DFT results

When the reactant complex of the gas-phase abstraction Rh(EtCp)(CO)2 + CH3 → Rh(cyclo[C(CHCH3)CHCHCHCH])(CO)2 + CH4 (multiplicity = 2) is calculated with ωB97X-D3(BJ), the entropy at 298 K and 1 bar relative to the separated reactants is -103.0 J/(mol K), the total Hirshfeld charge on the first reactant's atoms is 0.01 e and the net spin population on the first reactant's atoms is 0.02.

When the W(NH₂)₂F₄···NH₃ precursor complex on the gas-phase protolysis pathway to W(NH₂)₃F₃ + HF (calculated as a singlet) is calculated with ωB97X-D3(BJ), the entropy at 298 K and 1 bar relative to the separated reactants is -154.9 J/(mol K) and the total Hirshfeld charge on the first reactant's atoms is -0.26 e.

We ran ωB97X-D3(BJ) on the BCl₂NH₂···NH₃ precursor complex on the gas-phase protolysis pathway to BCl(NH₂)₂ + HCl (calculated as a singlet) and found that its entropy at 298 K and 1 bar relative to the separated reactants is -144.0 J/(mol K) and its total Hirshfeld charge on the first reactant's atoms is -0.40 e.

We ran ωB97X-D3(BJ) on the reactant complex of the gas-phase ligand exchange ZrHF3 + BH3 → ZrH2F2 + BH2F (singlet) and found that its entropy at 298 K and 1 bar relative to the separated reactants is -147.1 J/(mol K), its Zr-B distance (additional bond between the two reactants) is 2.31 Å, its Zr-B Mayer bond order (additional bond between the two reactants) is 0.52, its Zr-H distance (additional bond between the two reactants) is 2.15 Å, its Zr-H Mayer bond order (additional bond between the two reactants) is 0.23 and its H-B distance (additional bond between the two reactants) is 1.25 Å.

We ran ωB97X-D3(BJ) on the Hf(CH₃)₂F₂···Al(CH₃)₂F product complex formed by gas-phase ligand exchange between Hf(CH₃)F₃ and Al(CH₃)₃ (calculated as a singlet) and found that its entropy at 298 K and 1 bar relative to the separated reactants is -156.3 J/(mol K), its F-Al distance (additional bond between the two reactants) is 1.83 Å, its F-Al Mayer bond order (additional bond between the two reactants) is 0.57 and its total Hirshfeld charge on the first reactant's atoms is 0.00 e.

We ran ωB97X-D3(BJ) on the reactant complex of the gas-phase protolysis Rh(EtCp)(cod) + HCl → Rh(cod)Cl + EtCpH (singlet; EtCpH: 1-ethylcyclopentadiene, cod: 1,5-cyclooctadiene) and found that its entropy at 298 K and 1 bar relative to the separated reactants is -137.5 J/(mol K) and its total Hirshfeld charge on the first reactant's atoms is 0.04 e.

We ran ωB97X-D3(BJ) on the post-reaction adduct of the gas-phase exchange reaction SnCl₄ + Al(N(CH₃)₂)3 → Sn(N(CH₃)₂)Cl₃ + Al(N(CH₃)₂)2Cl (calculated as a singlet) and found that its entropy at 298 K and 1 bar relative to the separated reactants is -202.1 J/(mol K), its Sn-N distance (additional bond between the two reactants) is 2.19 Å, its Sn-N Mayer bond order (additional bond between the two reactants) is 0.58 and its total Hirshfeld charge on the first reactant's atoms is -0.25 e.

When the product complex of the gas-phase ligand exchange PtH(CH3)2Cp + AlH3 → PtH2(CH3)Cp + AlH2(CH3) (calculated as a singlet) is calculated with ωB97X-D3(BJ), the entropy at 298 K and 1 bar relative to the separated reactants is -149.9 J/(mol K), the Pt-Al distance (additional bond between the two reactants) is 2.83 Å, the Pt-Al Mayer bond order (additional bond between the two reactants) is 0.27 and the total Hirshfeld charge on the first reactant's atoms is 0.13 e.

When the entrance complex for the AlH(CH₂)(CH₃) + HBr abstraction channel of the gas-phase Br + AlH(CH₃)₂ reaction (multiplicity = 2) is calculated with ωB97X-D3(BJ), the entropy at 298 K and 1 bar relative to the separated reactants is -99.7 J/(mol K), the Al-Br distance (additional bond between the two reactants) is 2.28 Å, the Al-Br Mayer bond order (additional bond between the two reactants) is 1.07, the total Hirshfeld charge on the first reactant's atoms is 0.24 e and the net spin population on the first reactant's atoms is 0.96.

We ran ωB97X-D3(BJ) on the reactant complex of the gas-phase ligand exchange Al(CH3)2Cl + Al(N(CH3)2)3 → Al(N(CH3)2)(CH3)Cl + Al(N(CH3)2)2(CH3) (calculated as a singlet) and found that its entropy at 298 K and 1 bar relative to the separated reactants is -197.3 J/(mol K), its Cl-Al distance (additional bond between the two reactants) is 2.29 Å, its Cl-Al Mayer bond order (additional bond between the two reactants) is 0.64 and its total Hirshfeld charge on the first reactant's atoms is -0.03 e.

We ran ωB97X-D3(BJ) on the MoI₃···SiCl₃I product complex formed by gas-phase abstraction from MoI₄ by SiCl₃ (S = 3/2) and found that its entropy at 298 K and 1 bar relative to the separated reactants is -167.1 J/(mol K), its Mo-Cl distance (additional bond between the two reactants) is 2.70 Å, its Mo-Cl Mayer bond order (additional bond between the two reactants) is 0.30, its total Hirshfeld charge on the first reactant's atoms is -0.23 e and its net spin population on the first reactant's atoms is 2.94.

We ran ωB97X-D3(BJ) on the reactant complex of the gas-phase ligand exchange Ni(Me-amd)2 + AlH3 → NiH(Me-amd) + AlH2(Me-amd) (singlet; Me-amd: N,N'-dimethylacetamidinate) (remark: spin-contaminated) and found that its entropy at 298 K and 1 bar relative to the separated reactants is -156.2 J/(mol K) and its total Hirshfeld charge on the first reactant's atoms is 0.33 e.

We ran ωB97X-D3(BJ) on the reactant complex of the gas-phase oxidative addition Ir(Me-amd)(CO) + SiH2Cl2 → Ir(Me-amd)(SiH2Cl)Cl(CO) (singlet; Me-amd: N,N'-dimethylacetamidinate) and found that its entropy at 298 K and 1 bar relative to the separated reactants is -177.3 J/(mol K) and its total Hirshfeld charge on the first reactant's atoms is 0.08 e.

When the product complex of the gas-phase silylation RhCl3 + Si2Cl6 → Rh(SiCl3)Cl2 + SiCl4 (singlet) is calculated with ωB97X-D3(BJ) (remark: a ground state's spin is unsure), the entropy at 298 K and 1 bar relative to the separated reactants is -194.0 J/(mol K).

We ran ωB97X-D3(BJ) on the reactant complex of the gas-phase protolysis Cu(P(CH3)3)(acac) + HCl → Cu(P(CH3)3)Cl + Hacac (singlet; Hacac: acetylacetone (enol), acac: acetylacetonate) and found that its entropy at 298 K and 1 bar relative to the separated reactants is -152.4 J/(mol K) and its total Hirshfeld charge on the first reactant's atoms is 0.30 e.

When the Ta(NH₂)Br₄···NH₃ precursor complex on the gas-phase protolysis pathway to Ta(NH₂)₂Br₃ + HBr (calculated as a singlet) is calculated with ωB97X-D3(BJ), the entropy at 298 K and 1 bar relative to the separated reactants is -135.7 J/(mol K) and the total Hirshfeld charge on the first reactant's atoms is -0.23 e.

When the product complex of the gas-phase ligand exchange HfCl4 + In(CH3)3 → Hf(CH3)Cl3 + In(CH3)2Cl (singlet) is calculated with ωB97X-D3(BJ), the entropy at 298 K and 1 bar relative to the separated reactants is -152.8 J/(mol K), the Cl-In distance (additional bond between the two reactants) is 2.59 Å, the Cl-In Mayer bond order (additional bond between the two reactants) is 0.42 and the total Hirshfeld charge on the first reactant's atoms is -0.15 e.

When the reactant complex of the gas-phase protolysis Pt(CH3)(NH2)2Cp + NH3 → Pt(NH2)3Cp + CH4 (calculated as a singlet) is calculated with ωB97X-D3(BJ), the entropy at 298 K and 1 bar relative to the separated reactants is -146.7 J/(mol K) and the total Hirshfeld charge on the first reactant's atoms is -0.22 e.

We ran ωB97X-D3(BJ) on the reactant complex of the gas-phase abstraction Cu(hfac)(cod) + OH → Cu(cyclo[CH2CH2CHCHCH2CHCHCH])(hfac) + H2O (doublet; cod: 1,5-cyclooctadiene, hfac: hexafluoroacetylacetonate) and found that its entropy at 298 K and 1 bar relative to the separated reactants is -146.4 J/(mol K), its Cu-O distance (additional bond between the two reactants) is 1.82 Å, its Cu-O Mayer bond order (additional bond between the two reactants) is 1.04, its total Hirshfeld charge on the first reactant's atoms is 0.35 e and its net spin population on the first reactant's atoms is 0.83.

When the gas-phase adduct of Ru(C₆H₆) with PH₃ preceding oxidative addition to form RuH(C₆H₆)(PH₂) (S = 1) is calculated with ωB97X-D3(BJ) (ωB97X-V for some structures), the entropy at 298 K and 1 bar relative to the separated reactants is -130.9 J/(mol K).

We ran ωB97X-D3(BJ) on the TiI₄···PH₃ precursor complex on the gas-phase protolysis pathway to Ti(PH₂)I₃ + HI (calculated as a singlet) and found that its entropy at 298 K and 1 bar relative to the separated reactants is -145.8 J/(mol K) and its total Hirshfeld charge on the first reactant's atoms is -0.19 e.

When the intermediate complex on the reactant side of the transition state for the gas-phase insertion TiI₄ + SiHCl → Ti(SiHClI)I₃ (calculated as a singlet) is calculated with ωB97X-D3(BJ), the entropy at 298 K and 1 bar relative to the separated reactants is -153.7 J/(mol K), the Ti-H distance (additional bond between the two reactants) is 1.89 Å, the Ti-H Mayer bond order (additional bond between the two reactants) is 0.36 and the total Hirshfeld charge on the first reactant's atoms is 0.10 e.

When the HfI₄···HN(CH₃)₂ reactant complex on the gas-phase protonolysis pathway to Hf(N(CH₃)₂)I3 + HI (calculated as a singlet) is calculated with ωB97X-D3(BJ), the entropy at 298 K and 1 bar relative to the separated reactants is -161.8 J/(mol K) and the total Hirshfeld charge on the first reactant's atoms is -0.19 e.

When the reactant complex of the gas-phase protolysis ScCp2Cl + CH3CH2OH → Sc(CH3CH2O)Cp2 + HCl (calculated as a singlet) is calculated with ωB97X-D3(BJ), the entropy at 298 K and 1 bar relative to the separated reactants is -186.1 J/(mol K) and the total Hirshfeld charge on the first reactant's atoms is -0.19 e.